Simulation summary

polar orthorhombic HfO<sub>2</sub> in Pca2<sub>1</sub>, Zr<sub>Hf</sub>-Zr<sub>Hf</sub> associate, charge -1, spin 1/2, about C1 symmetry, nucleus: Hf with 7 O at 2.06 to 2.23 Å, 3.51 Å from the atom with the most spin by HSE (remark: hardly checked against measurements for such a metal; the electron may be partly the host's own; the isotropic part lacks core polarization) → isotropic ¹⁷⁷Hf hyperfine coupling a 27.2 MHz, axial ¹⁷⁷Hf hyperfine coupling b (A∥ = a + 2b) -0.71 MHz